compound  functional  remark  closest O separation at the energetically most favourable adsorption site [Å]  z_ad − z_top(clean) at the lowest-energy site [Å]  Bader charge at the preferred adsorption site [e]  adatom local spin magnetic moment, magnitude, by Hirshfeld analysis at the energetically most favorable site [μ_B]
single Ru adatom on bare rutile TiO2(110)  r²SCAN+rVV10  the adatom is metastable, as it's lower once it enters or rearranges the surface; depends on the slab's thickness  1.98  0.38  0.52  0.00